First-principles data

Crystal & Symmetry & Theory & Remark & Bulk modulus K [GPa] \\
\hline
CsRbNa$_2$ZrTiO$_6$ & Amm2, no. 38 & PBEsol & - & 57 \\
Ca$_2$In$_4$Si$_3$Ge & Cm, no. 8 & PET-MAD-S 1.6 (machine-learned potential) & - & 53 \\
BaCu$_2$Si & Pmmn, no. 59 & PBEsol & - & 62 \\
FeRh$_2$In & P4/mmm, no. 123 & MACE-MPA-0 (machine-learned potential) & - & 173 \\
HfRhAu$_2$ & P4/mmm, no. 123 & PET-OMat-S (machine-learned potential) & - & 176 \\
La$_4$AlGa$_3$ & Cm, no. 8 & MACE-MPA-0 (machine-learned potential) & doubtful: the cell is unstable against strain in DFT & 36 \\
MgPbSSe & P4/mmm, no. 123 & HSE06 & - & 59 \\
Pb$_2$SnSSe$_2$ & Imm2, no. 44 & PBEsol & - & 56 \\
TaCo$_2$In & Fm$\bar{3}$m, no. 225 & MACE-MPA-0 (machine-learned potential) & - & 193 \\
La2Rh2AlSi & P4mm & PBEsol & - & 74 \\
Pt$_6$SnSb & Fm$\bar{3}$m, no. 225 & PET-OMat-S (machine-learned potential) & - & 182 \\
In$_6$P$_5$As & C222, no. 21 & PET-MAD-S 1.6 (machine-learned potential) & - & 63 \\
MgGa$_2$GeN$_4$ & I$\bar{4}$, no. 82 & PET-MAD-S 1.6 (machine-learned potential) & - & 175 \\
Mg6PbO8 & Fm-3m & MACE-MPA-0 (machine-learned potential) & - & 120 \\
In$_4$P$_2$AsSb & R3m, no. 160 & PBEsol & - & 56 \\
MgPd$_2$Zn$_3$ & P6/mmm, no. 191 & PET-OMAD-S (machine-learned potential) & - & 109 \\
GeSi$_2$C$_2$Sn & I$\bar{4}$m2, no. 119 & PBEsol & - & 126 \\
YMoN$_3$ & Cmcm, no. 63 & PBEsol & - & 154 \\
Nb$_2$NiSi$_2$ & Immm, no. 71 & PBEsol & - & 216 \\
KMg$_2$Cd$_2$P$_3$ & R$\bar{3}$m, no. 166 & PBEsol & - & 44 \\
Cu2InAlSeS3 & P1 & PBEsol & - & 79 \\
Ag2HgSiSe4 & Pmn21 & MACE-MPA-0 (machine-learned potential) & - & 42 \\
Cu$_2$HgSiS$_4$ & I$\bar{4}$2m, no. 121 & PBEsol & - & 85 \\
ScYN2 & Cmmm & PET-OMAD-S (machine-learned potential) & - & 172 \\
Mn$_8$SeTe$_7$ & P3m1, no. 156 & PET-OMat-S (machine-learned potential) & not the ground state & 38 \\
Fe$_3$PbSb$_2$ & P$\bar{6}$m2, no. 187 & PBEsol & - & 90 \\
Ca$_2$LaN$_2$ & R$\bar{3}$m, no. 166 & rVV10 & - & 48 \\
ZrVBr$_6$ & P$\bar{3}$1m, no. 162 & HSE06+D3(BJ) & - & 16 \\
In$_2$Ga$_2$AlP$_5$ & Imm2, no. 44 & PBEsol & - & 77 \\
Cu$_2$ZnAl$_2$Se$_5$ & Cm, no. 8 & PBEsol & - & 71 \\
CaThI2Br4 & C2 & HSE06+D3(BJ) & - & 18 \\
MgZn$_5$Se$_6$ & P3m1, no. 156 & PBEsol & - & 61 \\